DFT results

With HSE, we obtain for Ba2Au4Zn3Ga (P-4m2) a near-Fermi-level density of states (DOS, window half-width ≈ 0.2 eV) of 0.322 states/eV per atom.
Calculations on Ru6PtNi2 (P-3m1) (pressure: 3 GPa) with TASK yield a near-Fermi-level density of states (DOS, window half-width ≈ 0.2 eV) of 1.161 states/eV per atom.
With GGA-PBEsol, we obtain for Rh5Cu2 (Immm) (under uniaxial strain of +2.4% in the [001] direction, other dimensions fixed) (remark: doubtful: the average over energy may be far from the value at the Fermi level itself, and can even change the other way) a near-Fermi-level density of states (DOS, window half-width ≈ 0.2 eV) of 1.326 states/eV per atom.
With GGA-PBEsol, we obtain for SrMoS3 (Pm-3m) (pressure: 6 GPa) a near-Fermi-level density of states (DOS, window half-width ≈ 0.2 eV) of 0.462 states/eV per atom.
Calculations on CaCdSn (P63/mmc) with r²SCAN yield a near-Fermi-level density of states (DOS, window half-width ≈ 0.2 eV) of 0.180 states/eV per atom.
With r²SCAN, we obtain for Ba2FePbS6 (P4/mmm) a near-Fermi-level density of states (DOS, window half-width ≈ 0.2 eV) of 0.518 states/eV per atom, a spin polarisation in the vicinity of the Fermi level of -20.07 % and a maximum local spin moment of 3.198 μ_B.
With GGA-PBEsol, we obtain for WC-type tantalum nitride (-3.6% equibiaxial strain in (10-10)) a near-Fermi-level density of states (DOS, window half-width ≈ 0.2 eV) of 0.053 states/eV per atom, a strain energy of 77.24 meV atom⁻¹ and a ⟨σ∥⟩ (tension positive) of -34.21 GPa.
Calculations on Ir3Pt4Cu (P4/mmm) with optB88-vdW yield a near-Fermi-level density of states (DOS, window half-width ≈ 0.2 eV) of 1.348 states/eV per atom.